At the ωB97X-D3(BJ) level, the gas-phase adduct of RhCl(CO)2 with HI preceding protonolysis to RhI(CO)2 and HCl (in the singlet electronic state) shows a H-Cl distance (bond that the reaction forms) of 2.58 Å and a H-Cl Mayer bond order (bond that the reaction forms) of 0.04.
At the ωB97X-D3(BJ) level, the reactant complex of the gas-phase reaction HfCl4 + Si(NH2)4 → Hf(NHSi(NH2)3)Cl3 + HCl (singlet; second reactant: a molecular model of an amino group; surface modeled: silicon nitride) shows a H-Cl distance (bond that the reaction forms) of 2.82 Å and a H-Cl Mayer bond order (bond that the reaction forms) of 0.00.
According to ωB97X-D3(BJ), the pre-reaction complex in the gas-phase reaction of HfCl4 with SiH3NHSiH3 to give Hf(N(SiH3)2)Cl3 and HCl (singlet; second reactant: a molecular model of an imide bridge; surface modeled: silicon nitride) has a H-Cl distance (bond that the reaction forms) of 2.76 Å and a H-Cl Mayer bond order (bond that the reaction forms) of 0.00.
At the ωB97X-D3(BJ) level, the transition state of the gas-phase reaction MoCl5 + cyclo[NHSiH2NHSiH2] → Mo(cyclo[NSiH2NHSiH2])Cl4 + HCl (doublet path; second reactant: a molecular model of a silazane ring of two Si; surface modeled: silicon nitride) shows a H-Cl distance (forming bond) of 1.44 Å and a H-Cl Mayer bond order (forming bond) of 0.67.
At the ωB97X-D3(BJ) level, the vapor-phase abstraction reaction of BCl3 with hydrogen atoms producing BCl2 and HCl shows a H-Cl distance (new bond in the second product) of 1.28 Å and a H-Cl Mayer bond order (new bond in the second product) of 0.99.
According to ωB97X-D3(BJ), the reactant complex of the gas-phase protolysis SiHCl3 + N2H4 → SiHCl2NHNH2 + HCl (singlet) has a H-Cl distance (bond that the reaction forms) of 2.56 Å and a H-Cl Mayer bond order (bond that the reaction forms) of 0.04.
According to ωB97X-D3(BJ), the gas-phase adduct of InCl3 with CH3OH preceding protonolysis to In(CH3O)Cl2 and HCl (in the singlet electronic state) has a H-Cl distance (bond that the reaction forms) of 3.30 Å and a H-Cl Mayer bond order (bond that the reaction forms) of 0.00.